Computed values

## TiAl(101) on AlF3(10−10) (rhombohedral trifluoride structure)
r2SCAN+rVV10 results
interfacial spacing d: 1.77 Å

## Zn(0001)/BaO-terminated BaZrO₃(001) (cubic perovskite type)
r2SCAN+rVV10 results
interfacial spacing d: 2.77 Å

## RuAl(110)/HfO₂(100) (polar orthorhombic hafnia structure)
r2SCAN+rVV10 results
interfacial spacing d: 1.61 Å

## Ni(111)/La₂SiO₅(1̄01) (X1 oxyorthosilicate type)
r2SCAN+rVV10 results
interfacial spacing d: 1.65 Å

## Pd(001)/MgAl₂O₄(001) (spinel type)
r2SCAN+rVV10 results
interfacial spacing d: 2.32 Å

## W(110)/TiO2-terminated SrTiO₃(001) (cubic perovskite type)
r2SCAN+rVV10 results
interfacial spacing d: 2.11 Å

## Fe(110) on CaF2(110) (fluorite structure)
r2SCAN+rVV10 results
interfacial spacing d: 2.35 Å

## Ag(111)/Hf-terminated SrHfO₃(010) (orthorhombic perovskite type)
r2SCAN+rVV10 results
interfacial spacing d: 2.46 Å

## Cu(001)/Si-terminated La₂SiO₅(010) (X1 oxyorthosilicate type)
r2SCAN+rVV10 results
interfacial spacing d: 1.71 Å

## Ag(001) on BiOCl(001) (matlockite structure)
r2SCAN+rVV10 results
interfacial spacing d: 2.74 Å

## Ni(001)/WO₃(010) (monoclinic tungsten trioxide type)
r2SCAN+rVV10 results
interfacial spacing d: 1.40 Å

## In(101)/KCl(001) (rock salt type)
r2SCAN+rVV10 results
interfacial spacing d: 3.52 Å

## Ag(001)/HfO₂(110) (polar orthorhombic hafnia structure)
r2SCAN+rVV10 results
interfacial spacing d: 2.27 Å

## Nb(110) on ZrO2(001) (baddeleyite structure)
r2SCAN+rVV10 results
interfacial spacing d: 1.42 Å

## Cr(110) on TiC(110) (rock salt structure)
r2SCAN+rVV10 results
interfacial spacing d: 1.41 Å

## Pt(111)/LaGaO₃(010) (orthorhombic perovskite type)
r2SCAN+rVV10 results
interfacial spacing d: 1.89 Å